Computed values

LDA gives Hf₂S₃ (space group C2/m, monoclinic) a shear modulus of elasticity of 59 GPa and a modulus of elasticity in tension of 146 GPa. r2SCAN predicts that B19 MoRh has a shear modulus of elasticity of 140 GPa and a modulus of elasticity in tension of 360 GPa.